Computed values

## rutile GeO2 (space group P4_2/mnm), germanium vacancy neighboring interstitial hydrogen (V_Ge–H_i), charge -2, spin 1/2, about Cs symmetry, nucleus: Ge with 6 O at 1.78 to 1.95 Å, 3.37 Å from the atom with the most spin, mean of 2 alike
DD-PBE0 on HSE06 geometries results
quadrupole coupling eQVzz/h of ⁷³Ge: 44.7 MHz
net spin on the atom (in its Voronoi cell): -0.001 electrons